Calculated properties

1. β-Ga2O3 [C2/m], C on O's site next to Fe on Ga's site, in its lowest form at each charge: r2SCAN (remark: the supercell may bias an open shell's anisotropy; not checked against measurements) slope of the formation energy with tensile biaxial strain in the (001) plane (charge -1, Fermi level at the valence band top) -167 meV/%, slope of the formation energy with tensile strain under uniaxial stress along [100] (charge -1, Fermi level at the valence band top) -43 meV/%
2. alpha-Al2O3 [R-3c, No. 167], Hf-on-Al substitution complexed with an O self-interstitial (Hf_{Al}–O_{i}), in its lowest form at each charge: HSE06 (remark: the supercell may bias an open shell's anisotropy; not checked against measurements) slope of the formation energy with tensile biaxial strain in the (001) plane (charge +2, Fermi level at the valence band top) -406 meV/%, slope of the formation energy with tensile strain under uniaxial stress along [100] (charge +2, Fermi level at the valence band top, minimum over orientations) -170 meV/%, slope of the formation energy with tensile strain under uniaxial stress along [100] (charge +2, Fermi level at the valence band top, maximum over orientations) -122 meV/%
3. rutile SnO2, Fe-on-Sn substitution (Fe_{Sn}), in its lowest form at each charge: r2SCAN (remark: the supercell may bias an open shell's anisotropy; not checked against measurements) slope of the formation energy with tensile biaxial strain in the (001) plane (charge -1, Fermi level at the valence band top) 9 meV/%, slope of the formation energy with tensile strain under uniaxial stress along [100] (charge -1, Fermi level at the valence band top) 2 meV/%
4. alpha-quartz SiO2 [P3_221, No. 154], Zr-on-Si substitution complexed with the F interstitial (Zr_{Si}–F_{i}), in its lowest form at each charge: HSE06 (remark: the supercell may bias an open shell's anisotropy; not checked against measurements) slope of the formation energy with tensile biaxial strain in the (001) plane (charge 0) -87 meV/%, slope of the formation energy with tensile strain under uniaxial stress along [100] (charge 0, minimum over orientations) -72 meV/%, slope of the formation energy with tensile strain under uniaxial stress along [100] (charge 0, maximum over orientations) -13 meV/%